Simulation summary

According to DFT (r2SCAN), Nb incorporated on the Ta sublattice (site 1 of 2) in Ta4AlB10 (#191) (dopant: Nb, 25%) has a cell parameter a of 3.054 Å, a unit cell dimension c of 16.82 Å, an average bond length at the dopant site (12 nearest neighbors) of 2.476 Å and a volumetric strain based on volume per atom of 0.285 %. At the DFT (r2SCAN) level, HfTaNb2C4 (#160) shows a cell parameter a of 3.192 Å, a unit cell dimension c of 31.26 Å, a density ρ of 10.72 g/cm^3, a mean distance to the closest neighbouring atom of 2.245 Å and a minimum interatomic distance of 2.228 Å. According to DFT (r2SCAN), In substituting for Rh in WRh3 (P63/mmc) (1 in 18) has a cell parameter a of 5.499 Å, a unit cell dimension c of 4.380 Å, an average bond length at the dopant site (12 nearest neighbors) of 2.776 Å and a volumetric strain based on volume per atom of 1.866 %. According to DFT (r2SCAN), Ga incorporated on the Si sublattice in Rh2AgSi (#123) (1 out of 8) has a cell parameter a of 2.884 Å, a unit cell dimension c of 6.788 Å, an average bond length at the dopant site (8 nearest neighbors) of 2.511 Å and a volumetric strain based on volume per atom of 0.438 %. At the DFT (r2SCAN) level, Ni3Sb (#221) shows a cell parameter a of 3.694 Å, a density ρ of 9.811 g/cm^3, a mean distance to the closest neighbouring atom of 2.612 Å and a mean bond length at the Ni site for 12-fold coordination of 2.612 Å. At the DFT (r2SCAN) level, Ag substituting for Zn in ZnSnAsSb (I212121) (1 in 10) shows a cell parameter a of 6.093 Å, a b lattice parameter of 6.093 Å, a unit cell dimension c of 12.25 Å, an average bond length at the dopant site (4 nearest neighbors) of 2.627 Å and a volumetric strain based on volume per atom of 0.147 %. According to DFT (r2SCAN), TlIn4I5 (#12) has a cell parameter a of 8.565 Å, a b lattice parameter of 4.948 Å and a unit cell dimension c of 20.37 Å. At the hybrid DFT (HSE06) level, MgAl2Te4 (#40) shows a cell parameter a of 8.713 Å, a b lattice parameter of 8.759 Å, a unit cell dimension c of 12.02 Å, a density ρ of 4.262 g/cm^3, a mean distance to the closest neighbouring atom of 2.629 Å and a mean bond length at the Al site for 4-fold coordination of 2.653 Å. At the DFT (r2SCAN) level, Cd substituting for Li (site 1 of 2) in Li2MgMnF6 (R3) (1 in 8) shows a cell parameter a of 5.228 Å, a unit cell dimension c of 13.99 Å, an average bond length at the dopant site (3 nearest neighbors) of 2.300 Å and a volumetric strain based on volume per atom of 5.793 %. According to DFT (r2SCAN), Co2RhNi2Al5 (Amm2) has a cell parameter a of 2.846 Å, a b lattice parameter of 4.085 Å, a unit cell dimension c of 20.45 Å, a density ρ of 6.607 g/cm^3, a mean distance to the closest neighbouring atom of 2.462 Å and a mean bond length at the Ni site for 8-fold coordination of 2.490 Å. According to DFT (r2SCAN), Au5Ag (#38) has a cell parameter a of 4.810 Å, a b lattice parameter of 2.914 Å and a unit cell dimension c of 15.01 Å. According to DFT (r2SCAN), Ge substituting for Al (4-fold site) in La2Pd4ZnAl3 (C222) (1 in 9) has a cell parameter a of 6.136 Å, a b lattice parameter of 6.457 Å, a unit cell dimension c of 9.908 Å, an average bond length at the dopant site (4 nearest neighbors) of 2.574 Å and a volumetric strain based on volume per atom of -0.188 %.